a-InGaZnO$_4$ (cooling rate 270 K/ps), O atom (bonded to 1 Ga and 3 Zn; 3.25 Å from the defect) at an O vacancy holding one H (charge +1; as H on metal; the missing O was bonded to 2 In and 2 Zn; nearest metals In at 1.9 Å, In at 2.4 Å, Zn at 2.8 Å, Zn at 2.8 Å and Zn at 3.0 Å); HSE06 on r²SCAN geometries (remark: such values missed their lab check; a learned potential made the glass); quadrupole coupling C_Q of ¹⁷O 3.09 MHz
non-crystalline In–Ga–Zn oxide with [In]:[Ga]:[Zn] = 2:1:1, O atom (bonded to 1 In, 1 Ga and 1 Zn; 3.88 Å from the defect) at an O vacancy holding one H (charge +1; as H on metal; the missing O was bonded to 2 In and 2 Zn; nearest metals Zn at 1.8 Å, Zn at 2.0 Å, In at 2.3 Å, In at 2.6 Å and Ga at 3.4 Å); HSE06 on r²SCAN geometries (remark: such values missed their lab check; a learned potential made the glass; the sign means little, as η is near 1); quadrupole coupling C_Q of ¹⁷O 4.43 MHz
non-crystalline In–Ga–Zn oxide with [In]:[Ga]:[Zn] = 4:2:3, O atom (bonded to 4 In; 3.93 Å from the defect) at interstitial H (charge -1; as H on metal; nearest metals Zn at 1.7 Å, Zn at 1.8 Å, In at 2.4 Å, In at 3.2 Å and Ga at 3.2 Å); r2SCAN (remark: such values missed their lab check; a learned potential made the glass; usually not the lowest form at this charge; includes a lasting rearrangement of the glass); quadrupole coupling C_Q of ¹⁷O 1.91 MHz; field-gradient asymmetry η 0.63
amorphous In-Ga-Zn oxide (In:Ga:Zn = 2:1:2), O atom (bonded to 2 Ga and 1 Zn; 3.71 Å from the defect) at an O vacancy holding one H (charge -1; as H on metal; the missing O was bonded to 1 In, 1 Ga and 1 Zn; nearest metals Ga at 1.9 Å, Zn at 1.9 Å, In at 2.2 Å, In at 3.5 Å and Ga at 3.5 Å); LAK on r²SCAN geometries (remark: such values missed their lab check; a learned potential made the glass; it may ionize in a larger cell; metals trap two of the electrons, and in HSE06 such forms are almost never as stable as charge +1); quadrupole coupling C_Q of ¹⁷O 3.87 MHz
non-crystalline In–Ga–Zn oxide with [In]:[Ga]:[Zn] = 3:1:2, O atom (bonded to 2 In, 1 Ga and 1 Zn at 1.92 to 2.12 Å), defect-free, quenched sample 7; LAK on r²SCAN geometries (remark: such values missed their lab check; a learned potential made the glass); quadrupole coupling C_Q of ¹⁷O -1.04 MHz
amorphous In-Ga-Zn oxide (In:Ga:Zn = 2:3:1), O atom (bonded to 3 Ga and 1 Zn at 1.91 to 2.11 Å), defect-free, quenched sample 1; HSE06 on r²SCAN geometries (remark: such values missed their lab check; a learned potential made the glass); quadrupole coupling C_Q of ¹⁷O 2.38 MHz
a-InGaO (In:Ga = 1:1), O atom (bonded to 1 In and 2 Ga; 3.79 Å from the defect) at interstitial H (charge -1; as a hydroxyl; nearest metals Ga at 2.5 Å, In at 2.7 Å, Ga at 2.8 Å, In at 3.1 Å and Ga at 3.3 Å); HSE06 on r²SCAN geometries (remark: such values missed their lab check; a learned potential made the glass; it may ionize in a larger cell; metals trap two of the electrons, and in HSE06 such forms are almost never as stable as charge +1; includes a lasting rearrangement of the glass); quadrupole coupling C_Q of ¹⁷O 4.43 MHz
non-crystalline In–Ga–Zn oxide with [In]:[Ga]:[Zn] = 1:1:4, O atom (bonded to 1 Ga and 2 Zn; 3.94 Å from the defect) at interstitial H (charge +1; as a hydroxyl; nearest metals Zn at 2.3 Å, Ga at 2.4 Å, Ga at 2.7 Å, Zn at 2.8 Å and Zn at 3.2 Å); HSE06 on r²SCAN geometries (remark: such values missed their lab check; a learned potential made the glass; includes a lasting rearrangement of the glass); quadrupole coupling C_Q of ¹⁷O 4.01 MHz
non-crystalline In–Ga–Zn oxide with [In]:[Ga]:[Zn] = 1:3:2, O atom (bonded to 1 In, 1 Ga and 2 Zn; 2.54 Å from the defect) at an O vacancy holding one H (charge -1; as H on metal; the missing O was bonded to 1 Ga and 3 Zn; nearest metals Ga at 1.6 Å, Zn at 1.6 Å, Ga at 2.0 Å, Ga at 3.2 Å and Ga at 3.3 Å); LAK on r²SCAN geometries (remark: such values missed their lab check; a learned potential made the glass; it may ionize in a larger cell; metals trap two of the electrons, and in HSE06 such forms are almost never as stable as charge +1; the sign means little, as η is near 1); quadrupole coupling C_Q of ¹⁷O -3.20 MHz
a-GaZnO (Ga:Zn = 1:2), O atom (bonded to 1 Ga and 3 Zn; 3.92 Å from the defect) at an O vacancy holding two H (charge +2; as one H on metal and a hydroxyl; the missing O was bonded to 1 Ga and 3 Zn; nearest metals Ga at 1.9 Å, Zn at 1.9 Å, Zn at 2.1 Å, Zn at 2.8 Å and Zn at 3.3 Å); LAK on r²SCAN geometries (remark: such values missed their lab check; a learned potential made the glass); quadrupole coupling C_Q of ¹⁷O 2.73 MHz
non-crystalline In–Ga–Zn oxide with [In]:[Ga]:[Zn] = 5:1:6, O atom (bonded to 4 Zn; 3.12 Å from the defect) at interstitial H (charge +1; as a hydroxyl; nearest metals Zn at 2.6 Å, Zn at 2.6 Å, In at 2.6 Å, Zn at 2.8 Å and Zn at 2.8 Å); r2SCAN (remark: such values missed their lab check; a learned potential made the glass; includes a lasting rearrangement of the glass); quadrupole coupling C_Q of ¹⁷O -3.81 MHz; field-gradient asymmetry η 0.36
non-crystalline In–Ga–Zn oxide with [In]:[Ga]:[Zn] = 1:3:6, O atom (bonded to 1 Ga and 3 Zn; 3.04 Å from the defect) at an O vacancy holding one H (charge -1; as H on metal; the missing O was bonded to 2 Ga and 2 Zn; nearest metals Ga at 1.8 Å, Ga at 2.2 Å, Zn at 2.4 Å, Zn at 2.6 Å and Zn at 2.9 Å); HSE06 on r²SCAN geometries (remark: such values missed their lab check; a learned potential made the glass; metals trap two of the electrons, and in HSE06 such forms are almost never as stable as charge +1); quadrupole coupling C_Q of ¹⁷O -2.71 MHz